DFT results

At the PBEsol level, LiSrTlCl6 (P312) shows a hole mass (harmonic mean over directions) of 1.321 m_e, a shear modulus (Hill average) of 4.23 GPa, a Young's modulus (Hill average) of 11.86 GPa, an elastic constant C11 of 33.10 GPa and an elastic constant C12 of 19.16 GPa.